First-principles data

Within r2SCAN meta-GGA, a neutral titanium-site vacancy in tetragonal InTi2W in P4/mmm (cell size N_atoms = 32) is found to have an average displacement of first-nearest-neighbor atoms away from the defect site of -0.040 Å and a maximum change in position of a host atom of 0.121 Å.